* the gas-phase ligand exchange AlF3 + SiH2I2 → AlF2I + SiH2FI: ωB97X-D3(BJ) length of the reacting Al–F bond in the first reactant 1.64 Å, Mayer bond index for the Al-F bond that reacts in the first reactant 1.15, atomic charge of Al in the first reactant from Hirshfeld population analysis 0.86 e, Si–I interatomic distance for the bond undergoing reaction in the second reactant 2.41 Å, Mayer bond order (MBO) of the reactive Si–I bond in the second reactant 1.18, q_Hirshfeld(Si) in reactant 2 0.24 e
* bare (0001) surface of α-Al2O3, F atom (bonded to Si; one of 2 alike) of intact adsorbed SiF4, adsorption density 0.73 nm⁻²: HSE06 ΔSCF on r²SCAN+rVV10 geometries (remark: its lab check passed, but had no case like this; partly dissociated, with a bond stretched by over 18%; a bond of the surface opens) F 1s core ionization energy (relative to the vacuum level of the surface with no adsorbate, calibrated using one experimental peak) 692.18 eV
* Al(331) surface vacancy (fcc), ideal truncation of the bulk crystal: RPBE + transition-state theory with r²SCAN vibrations (remark: the same calculation in r2SCAN missed its lab check on pure metals' adatoms) log10 D_defect (cm²/s) at 300 °C, ⊥ [-110] -10.7
* TaC (space group Fm-3m), N trapped at a vacancy of Ta, N coordinated to 5 Ta, host C in off-lattice positions: r2SCAN QTAIM atomic charge q(N) -1.68 e, N Bader volume 11.7 Å3
* gaseous HfBr(NMe2), name: bromo(dimethylamido)hafnium: PBE0-D3(BJ)//ωB97X-D3(BJ) (remark: the spin-orbit correction may lower a closed shell slightly too much) singlet–triplet splitting ΔEST (triplet minus singlet, no ZPE) 0.37 eV
* gas-phase abstraction Ru(EtCp)(dmpd) + CH3 → Ru(CH3C(CH2)CHC(CH2)CH2)(EtCp) + CH4, dmpd: 2,4-dimethylpentadienyl: transition-state theory with Eckart tunneling on ωB97M-V//ωB97X-D3(BJ) (remark: not checked against measurements) decadic logarithm of the fraction of reactive collisions in the infinite-pressure limit at 100 °C -9.4, decadic logarithm of the fraction of reactive collisions in the infinite-pressure limit at 200 °C -8.5, decadic logarithm of the fraction of reactive collisions in the infinite-pressure limit at 300 °C -7.8, decadic logarithm of the fraction of reactive collisions in the infinite-pressure limit at 400 °C -7.3
* an isolated pair of neutral Tc and Te atoms, lowest electronic state found, relative to the separate atoms: scalar-relativistic ωB97M-V (remark: not checked against measurements) E_int at R = 0.35 Å 8621.0 eV, E_int at R = 0.4 Å 5932.1 eV, E_int at R = 0.45 Å 4272.4 eV, E_int at R = 0.5 Å 3179.1 eV, E_int at R = 0.6 Å 1823.5 eV, E_int at R = 0.7 Å 1051.0 eV
* He–Ru pair (neutral atoms, isolated), zero of energy at infinitely separated atoms, lowest electronic state obtained: scalar-relativistic CCSD(T) (remark: not checked against measurements) E_int at R = 0.07 Å 10363.3 eV, E_int at R = 0.1 Å 6034.9 eV, E_int at R = 0.125 Å 4167.8 eV, E_int at R = 0.15 Å 3018.4 eV, E_int at R = 0.25 Å 1148.0 eV, E_int at R = 0.3 Å 789.2 eV
* reaction Ir(C2H4)(Cp)* → Ir(Cp)* + C2H4* on Ir(111): optB88-vdW//rev-vdW-DF2 (remark: this method puts whole depositions too far uphill) reaction energy with each species adsorbed separately -0.37 eV
* amorphous In-Ga-Zn-O (In:Ga:Zn = 10:1:1), O atom (bonded to 3 In and 1 Zn; 3.79 Å from the defect) at an O vacancy (charge +2; the missing O was bonded to 2 In and 1 Zn; nearest metals In at 2.1 Å, Zn at 2.2 Å, In at 2.6 Å, In at 3.3 Å and In at 3.4 Å): LAK on r²SCAN geometries (remark: such values missed their lab check; a learned potential made the glass) C_Q(¹⁷O) 2.17 MHz
* a-InGaZnO4 (low density, 5.24 g/cc), O atom (bonded to 1 In, 1 Ga and 1 Zn at 1.81 to 2.04 Å), non-defective cell, melt-quench realization 7: r2SCAN (remark: such values missed their lab check; a learned potential made the glass) C_Q(¹⁷O) 5.72 MHz, ηQ 0.19
* the reaction SiF3I* → SiF2I* + F* on Ni/Si-terminated NiSi(111): rev-vdW-DF2 (remark: not checked against measurements) reaction energy with each species adsorbed separately -1.28 eV
* oxygen vacancy near the Al2O3/GaN(0001) interface, interface 1, GaN (0001) (Ga face)/amorphous Al2O3, d = 3.6 Å into the Al2O3, site bonded to 3 Al atoms: HSE06 (remark: one site in one model; a lower structure may be missing; this method missed its lab check) Hubbard U of the defect level, U_eff, with q = +1 as the middle charge state -0.13 eV
* gas-phase ion-pair formation e⁻ + SiH3(iBu) → SiH2(iBu)⁺ + H⁻ + e⁻: B2GP-PLYP-D3(BJ)//ωB97X-D3(BJ) (remark: not checked against measurements) thermochemical threshold at 0 K 10.06 eV
* AlMe2Cl adsorbed on β-Si3N4(0001) with 6.0 NH2 and 6.0 NH per nm², molecular adsorption, coverage 0.67 nm⁻²: RPBE-D3//r²SCAN+rVV10 (remark: not checked against measurements) adsorption energy relative to ½ [AlMe2Cl]2 -1.08 eV
* Σ43 (556)[1-10] symmetric tilt grain boundary in bcc Mo: RPBE (remark: not checked against measurements) work of separation 3.80 J m-2
* amorphous SiO2 with an areal OH density of 4.1 groups/nm², reaction O-H* + SiH2I2 → O-SiH2I* + HI (first ligand exchange), surface cell area 1.45 nm²: transition-state theory on ωB97M-V//r²SCAN+rVV10 (remark: r2SCAN+rVV10 missed its lab check on barriers; one patch of a glass that a learned potential made) log10 k (s⁻¹) for barrier crossing from the adsorbed state, 300 °C 3.2, log10 k (s⁻¹) for barrier crossing from the adsorbed state, 400 °C 4.4
* aqueous conversion of [Ca(C6H5O7)(H2O)5]⁻ (dodecahedral, singlet, ligand bound by 1 alcohol OH and 2 carboxyl O, protonated at coordinated alcohol O) to [Ca(C6H5O7)(H2O)3]⁻ (octahedral, singlet, ligand bound by 1 alcohol OH and 2 carboxyl O, protonated at coordinated alcohol O), balanced by liquid water; ligand, in any protonation state: citrate: ωB97M-V/SMD//B3LYP-D4 with no outer waters (remark: not checked against measurements) ΔG° at 25 °C 3.8 kJ/mol
* distorted cubic TaN(100) without adsorbates, O atom (bonded to C, and to Ta of the surface; accepting an H bond from O) of intact adsorbed acetylacetone (enol), adsorption density 0.65 nm⁻²: r²SCAN on r²SCAN+rVV10 geometries (remark: the thin slab distorts; the surface is metastable, as it has a lower form; at best metastable, as a reacted form is lower) ground-state QTAIM charge of O -1.24 e, Bader charge on O in the core-hole state, including the charge of the hole -0.75 e, Bader electron gain ΔN of the adsorbate in response to core ionization (overestimates the transferred charge) 0.50
* the gas-phase dissociative ionization e⁻ + WCl5(NCO) → WCl5⁺ + NCO + 2 e⁻: r²SCAN-D4//ωB97X-D3(BJ) (remark: not checked against measurements) thermochemical threshold at 0 K 11.23 eV
* Al(CH3)I(a) → Al(CH3)(a) + I(a) on the Al-terminated (110) face of Al3Ti: r²SCAN+rVV10//rev-vdW-DF2 (remark: this method puts whole depositions too far uphill) reaction energy with each species adsorbed separately 0.10 eV
* transition state in the aqueous cleavage of the Hf-O bond of Hf(OH)3-OHf(OH)3 (a cluster model of HfO2) by OH⁻, 2 further explicit waters, etchant at 1 mol/L, hydrolysis; at this point: Hf-O breaks: ωB97M-V/SMD//B3LYP-D4 bond order (Wiberg) of the Hf–O linkage to the departing fragment 0.06, q_IAO(central Hf) 1.74 e, charge of the departing O atom in the intrinsic atomic orbital basis -0.89 e
* substitutional Hf at the Co site 0.9 Å below the Co/Si-terminated CoSi(100) surface: RPBE on rescaled rev-vdW-DF2 geometries (remark: the same calculation in rev-vdW-DF2 missed its lab check on pure metals) energy of segregation from the corresponding site 4.3 Å deep to this site (negative if favorable) -2.41 eV
* gas-phase ion-pair dissociation e⁻ + RuF6 → RuF5⁺ + F⁻ + e⁻: B2GP-PLYP-D3(BJ)//ωB97X-D3(BJ) (remark: not checked against measurements) thermochemical threshold at 0 K 10.57 eV
* InGaZnO4 (R3m) with W on 25% of the Zn sites (3.1×10²¹ cm⁻³), crystal with Ga and Zn in separate layers, periodic array of neutral dopants, at the undoped r2SCAN lattice, site symmetry m, no spin-orbit coupling: HSE06 on r²SCAN geometries (remark: this method missed its lab check; another form is close in energy, and other methods may prefer it) m_opt,∥c (undoped host, RBA, matched electron concentration) 1.05 m₀, optical effective mass for E ⊥ c (pure host, rigid bands, equal electron count) 0.532 m₀
* substrate-free Hf0.5Zr0.5O2 film 6 cation layers thick, cut parallel to the (100) plane of the monoclinic P21/c crystal, interleaved Hf and Zr planes, top and bottom surfaces each with 1 HF adsorbed per 27 Å² cell: HSE06 on r²SCAN+rVV10 geometries (remark: this method missed its lab check; sensitive to the arrangement of H; the k-mesh can miss a band edge) ionization energy from the bulk VBM averaged over both surfaces 9.08 eV
* rutile (100) TiO2/GeO2 SL, 2 and 2 cation planes in turn, stress-free, space group Pmn21, the ideal rutile cell's axes, single domain at 0 K and fixed strain: r²SCAN+rVV10 with PBEsol's Born charges and ε∞ (remark: this method missed its lab check; undoped rutile TiO2 comes out much too soft) relative permittivity perpendicular to the layers, evaluated between ±1 MV/cm 25.7, dielectric polarisation induced along the layer normal by a 1 MV cm⁻¹ field 2.19 μC cm⁻², stored energy density ∫E dP from 0 to 1 MV/cm normal to the layers 1.09 J/cm³
* gaseous Cu(hfac)2, hfac: hexafluoroacetylacetonate: PBE0-D3(BJ) μ 0.01 D, HOMO energy (E_HOMO) -8.12 eV, calculated ε_LUMO − ε_HOMO 4.75 eV, vibrational energy at 0 K 356.3 kJ/mol, standard molar entropy at 298 K 714 J/(mol K)
* amorphous In-Ga-Zn-O (In:Ga:Zn = 4:1:1), O atom (bonded to 2 In and 1 Zn at 1.91 to 2.10 Å), non-defective cell, melt-quench realization 2: r²SCAN with semicore states (remark: such values missed their lab check; a learned potential made the glass; the sign means little, as η is near 1) C_Q(¹⁷O) 3.92 MHz
* gas-phase reaction e + Fe(CO)2(NO)2 → CO⁺ + Fe(CO)(NO)2 + 2e: r²SCAN-D4//ωB97X-D3(BJ) (remark: not checked against measurements) thermochemical threshold at 0 K 15.58 eV
* H-covered Si(110), reaction SnCl2(g) + H* → SnHCl2* (insertion in a surface bond) at a surface Si atom, 1.25 nm² cell: r²SCAN+rVV10 (remark: its k-points omit Γ, so the gap may be too wide) slab HOMO energy vs. vacuum before reaction -5.30 eV, lowest unoccupied orbital energy of the unreacted slab on the vacuum scale -3.23 eV
* gas-phase reaction SiMe → Si + Me: a collision-limit estimate on CCSD(T)//PBE0-D3(BJ) (remark: not checked against measurements) upper limit of log10 k∞ (k∞ in s⁻¹) at 200 °C -15.3, upper limit of log10 k∞ (k∞ in s⁻¹) at 300 °C -9.8, upper limit of log10 k∞ (k∞ in s⁻¹) at 400 °C -5.9